Simulation summary

## interstitial H in non-crystalline In-Sn oxide of metal ratio In:Sn = 9:1, sample #1, 153 atoms
r²SCAN + transition-state theory results
remark: a learned potential made the glass; not checked against measurements
D(H⁺)/D(D⁺) at 100 °C: 1.6
D(H⁺)/D(D⁺) at 200 °C: 1.5
D(H⁺)/D(D⁺) at 300 °C: 1.4
D(H⁺)/D(D⁺) at 400 °C: 1.4